Simulation summary

| Crystal | Space group | Method | Phonon free energy at 50 K [meV/atom] | Phonon free energy at 100 K [meV/atom] | Phonon free energy at 200 K [meV/atom] | Phonon free energy at 298 K [meV/atom] | Phonon free energy at 600 K [meV/atom] | Phonon free energy at 1000 K [meV/atom] |
|---|---|---|---|---|---|---|---|---|
| Mg₂Ga₂Se₄S | P3̄m1 | r2SCAN+rVV10 | 33 | 29 | 10 | -19 | -151 | -385 |